- α-cristobalite SiO₂(101) at a hydroxyl coverage of 4.9 nm⁻² (one OH per silanol Si), reaction O-AlMe2* + MeOH → O-AlMe(OMe)* + CH4 (co-reactant's ligand exchange; following O-H* + AlMe3 → O-AlMe2* + CH4; the grafted Al is bonded to one O and one OH of the surface), 1.63 nm² supercell: r2SCAN+rVV10 vacuum-referenced highest occupied level of the unreacted slab -6.67 eV, lowest unoccupied eigenvalue of the slab prior to the step (E_vac = 0) -1.56 eV, μ_z(TS) − μ_z(initial surface) per cell with z pointing out of the surface 0.52 e Å
- reaction Ru(CH3)Cp(CO)2* → Ru(cyclo[CCHCHCHCH])(CH3)(CO)2* + H* on Ru(0001): harmonic transition-state theory on optB88-vdW//rev-vdW-DF2 (remark: the same calculation in rev-vdW-DF2 missed its lab check on barriers; a ligand is bound by another atom than usual; an adsorbate's ring lies on the surface, and has nearly left its metal; it probably has a faster way to split) log10 of the reverse reaction rate per site in s⁻¹ at unit coverages and 300 °C -2.8
- hydroxylated (001) face of monoclinic-phase HfO₂ with bridge-bonded OH at an areal density of 7.6 nm⁻², band of the Mo-O stretch of O bonded to Hf and Mo (one mode per cell) at the reacting site after the step O-H* + O-MoO2Cl* → (O)2MoO2* + HCl (earlier: MoO2Cl2 binds at O-H and loses Cl as HCl), cell area 1.1 nm²: r2SCAN+rVV10 (remark: the product may have lower forms) bond length averaged over the stretching bonds 1.789 Å, Cartesian force constant of the bonded pair projected onto the bond axis 28.6 eV/Å²
- bare Mo(110) surface, C atom (bonded to N and 3 C; one of 2 alike) of intact adsorbed SiH2(NHtBu)2, coverage = 0.65/nm2: r2SCAN ΔSCF on r2SCAN+rVV10 geometries (remark: not checked against measurements; at best metastable, as a reacted form is lower) core-level C 1s binding-energy shift (relative to C bonded to N and 3 C in gaseous SiH2(NHtBu)2, after adding the adsorbate-free surface's work function) -0.29 eV, initial-state part of the C 1s shift (relative to C bonded to N and 3 C in gaseous SiH2(NHtBu)2, after adding the adsorbate-free surface's work function) 1.58 eV, final-state (screening) part of the C 1s shift (relative to C bonded to N and 3 C in gaseous SiH2(NHtBu)2, after adding the adsorbate-free surface's work function) -1.87 eV
- bare monoclinic ZrO2(-111), band of the rock of CH3 bonded to N (mixed with the antisymmetric N-C stretch of CH3 bonded to N; the 3rd highest in wavenumber of 3 such; one mode per cell) at the reacting site after the step SiMe3(NMe2) → SiMe3* + NMe2*, 1.3 nm² cell: rev-vdW-DF2 (remark: not checked against measurements; the product may have lower forms) out-of-plane IR intensity per cell 0.8 km/mol
- Al₂O₃(1-102) (α phase, clean surface), ordered monolayer of the thiol C8H18S (R-SH → RS* + H*, R = octyl, H* on a surface anion): rev-vdW-DF2 (remark: not checked against measurements; a small difference, which magnifies errors) differential reaction energy per molecule from 2.74 to 4.11 molecules/nm² (negative = favorable) -2.3 eV
- bare Ir(111) surface, C atom (bonded to 2 H, N and C) of intact adsorbed HNEtMe, coverage = 0.98/nm2: RPBE ΔSCF on r2SCAN+rVV10 geometries (remark: not checked against measurements) core-level C 1s binding-energy shift (relative to C bonded to 2 H, N and C in gaseous HNEtMe, after adding the adsorbate-free surface's work function) -0.40 eV
- non-crystalline Ga-Zn oxide of metal composition Ga:Zn = 1:1, Zn atom (bonded to 4 O; 2.59 Å from the defect) at an O vacancy holding two H (charge +2; as one H on metal and a hydroxyl; the missing O was bonded to 2 Ga and 1 Zn; nearest metals Zn at 1.7 Å, Ga at 1.8 Å, Ga at 3.0 Å, Ga at 3.1 Å and Ga at 3.6 Å): r2SCAN (remark: not checked against measurements; a learned potential made the glass; includes a lasting rearrangement of the glass; without the cell's charged background, about 0.2 eV higher per unit of positive charge; with the core hole its sign may differ) initial-state contribution to the Zn 1s binding energy shift from the average over Zn atoms in the defect-free film -0.31 eV, Zn 1s binding energy shift in the initial-state approximation, relative to the same atom without the defect 0.20 eV
- rutile TiO2 in P42/mnm, Os on Ti's site, charge -1, spin 1/2, about C2h symmetry, nucleus: Os with 6 O at 2.00 to 2.06 Å, part of the defect and with the most spin: DD-PBE0 on HSE06 geometries (remark: transition-metal guests' couplings missed their lab check; the orbital term is left out, and may be large; the isotropic part lacks core polarization) axial part b of the ¹⁸⁹Os hyperfine interaction (A∥ = a_iso + 2b) -75.6 MHz